Simulation summary

At the HSE06 hybrid DFT level, BiSbSeTe2 [C2/m] (biaxial ε∥ = -1.5%, (100) plane) shows a calculated bandgap of 0.30 eV.